First-principles data

Compound; Space group; System; Functional; Remark; Result
InAlN₂; P3m1; -; RPBE+D3; -; hole mass (harmonic mean over directions) 0.441 m_e
silver plumbite (Ag₂PbO₂); C2/c; -3% uniaxial strain along [100], other dimensions held; DFT (PBE); doubtful; hole mass (harmonic mean over directions) 0.933 m_e
monoclinic InGaO3; C2/m; -0.8% biaxial strain in the (001) plane; DFT (PBEsol); doubtful; hole mass (harmonic mean over directions) 3.229 m_e
Ge₂SiN₄; Cc; -; r2SCAN meta-GGA; doubtful; hole mass (harmonic mean over directions) 1.317 m_e
HfZrS4; P-3m1; -2.4% uniaxial strain along [1-100], other dimensions held; PBE+D3(BJ); -; "hole mass (harmonic mean over directions) 0.589 m_e; energy relative to the unstrained cell 5.926 meV/atom; uniaxial stress, positive in tension -3.593 GPa"
In₂YAlN₄; I4̄2m; -; vdW-DF-cx; doubtful; hole mass (harmonic mean over directions) 1.711 m_e
calcite-type InBO3; R-3c; -4.5% biaxial strain in the (10-10) plane; r2SCAN meta-GGA; -; "hole mass (harmonic mean over directions) 1.333 m_e; energy relative to the unstrained cell 39.09 meV/atom; mean in-plane stress, positive in tension -13.24 GPa"
h-boron nitride; P6₃/mmc; +1.8% shear strain between [1-100] and [11-20]; rev-vdW-DF2; doubtful; hole mass (harmonic mean over directions) 0.960 m_e
Ba₂ZrPbO₆; P4/mmm; -; DFT (PBEsol); doubtful; hole mass (harmonic mean over directions) 0.837 m_e
cubic strontium stannate; -; -; DFT (PBEsol); doubtful; hole mass (harmonic mean over directions) 0.990 m_e
CuBF4; Cmcm; -; LAK; doubtful; hole mass (harmonic mean over directions) 8.066 m_e
BaSrZr2O6; Pmm2; -; r2SCAN meta-GGA; doubtful; hole mass (harmonic mean over directions) 1.291 m_e
LiLaSb₂O₇; I4̄m2; -4.5% biaxial strain in the (001) plane; DFT (PBEsol); -; hole mass (harmonic mean over directions) 1.662 m_e
Zn₂GaAl₃O₈; Cm; -3% uniaxial strain along [001]; vdW-DF-C09; doubtful; hole mass (harmonic mean over directions) 1.483 m_e
proustite silver thioarsenite; -; -; DFT-LDA; -; hole mass (harmonic mean over directions) 0.470 m_e
SiGe; P3m1; -; r2SCAN meta-GGA; -; hole mass (harmonic mean over directions) 0.140 m_e
MgZn₄O₅; R3̄m; +3.38% shear strain between [0001] and [11-20]; DFT (PBE); -; "hole mass (harmonic mean over directions) 1.104 m_e; energy relative to the unstrained cell 2.062 meV/atom; shear stress 1.926 GPa"
Ga₇PAs₆; R3m; -3.6% biaxial strain in the (0001) plane, other dimensions held; PBE+D3(BJ); -; hole mass (harmonic mean over directions) 0.126 m_e
Ge₂N₂O; Cmc2₁; -0.5% biaxial strain in the (001) plane; DFT (PBE); -; "hole mass (harmonic mean over directions) 1.504 m_e; energy relative to the unstrained cell 0.416 meV/atom; mean in-plane stress, positive in tension -0.926 GPa"
BaZr₂O₅; C2/m; -; DFT (PBEsol); -; hole mass (harmonic mean over directions) 3.443 m_e
alpha-silicon nitride; P31c; +1.5% biaxial strain in the (0001) plane; DFT (PBE); doubtful; "hole mass (harmonic mean over directions) 1.332 m_e; energy relative to the unstrained cell 6.828 meV/atom"
theta-alumina; -; -1% biaxial strain in the (001) plane; DFT (PBE); -; "hole mass (harmonic mean over directions) 4.481 m_e; energy relative to the unstrained cell 2.534 meV/atom; mean in-plane stress, positive in tension -3.898 GPa"
Sc₂InGaSe₆; R3; -; rVV10; doubtful: the gap is so narrow that the bands may be inverted; hole mass (harmonic mean over directions) 0.673 m_e
Ge₂Sc₂Te₅; Cm; -; DFT (PBE); -; hole mass (harmonic mean over directions) 0.268 m_e
Li₂TaNbO₆; C2; -; DFT (PBE); -; hole mass (harmonic mean over directions) 1.493 m_e
β-lead fluoride; -; -; DFT-LDA; doubtful; hole mass (harmonic mean over directions) 4.758 m_e
Li₂Bi₂Se₃S; Imm2; -; DFT-LDA; -; hole mass (harmonic mean over directions) 0.124 m_e
La3NbO7; Cmcm; -4.5% uniaxial strain along [100]; DFT (PBE); doubtful; hole mass (harmonic mean over directions) 0.929 m_e
Ba₃SrTa₂O₉; P3̄m1; -4.5% biaxial strain in the (0001) plane; DFT (PBEsol); -; hole mass (harmonic mean over directions) 1.200 m_e
Sc₃InO₆; R3; -; DFT (PBE); doubtful; hole mass (harmonic mean over directions) 2.339 m_e
CdZn₄Se₅; R3m; -; DFT (PBEsol); -; hole mass (harmonic mean over directions) 0.273 m_e
cubic perovskite cesium magnesium fluoride; -; -; PBE+D3(BJ); -; hole mass (harmonic mean over directions) 1.368 m_e